PBE+D3(BJ) run on orthorhombic Bi2Se3 (Pnma), (100) surface, 11.7 Å film finished: valence band maximum below the vacuum level = 5.36 eV
PBE+D3(BJ) run on tetragonal BaSnF4, 2D sheet, N = 2 layers finished: valence band maximum below the vacuum level = 5.56 eV